- HfNI$_3$* → HfI$_3$* + N* on the Hf/N-terminated HfN(100) surface: rev-vdW-DF2 (remark: further bonds break past the saddle) Hf-N distance in the transition state (breaking bond) 3.88 Å, magnitude of the transition state's imaginary frequency (rigid slab) 35 cm-1, net Bader charge on the adsorbate in the transition state -1.90 e, zero-point correction to the forward barrier -0.02 eV